Calculated properties

Formula; Case; Functional; Remark; Ir 4f7/2 core-level binding energy relative to E_F (calibrated against one experimental peak) [eV]; ΔBE(Ir 4f7/2) vs. the substrate peak [eV]
adsorbate-free Ir(111); "surface Ir atom (bonded to 9 Ir, and to I of the adsorbate; level with the adsorbate-free surface's top heavy atom; one of 3 alike) beside intact adsorbed HfI4, surface concentration Γ = 0.98 nm⁻²"; PBEsol ΔSCF on r2SCAN+rVV10 geometries; "its lab check passed, but had no case like this; partly dissociated, with a bond stretched by over 18%; at best metastable, as a reacted form is lower"; 60.42; -0.39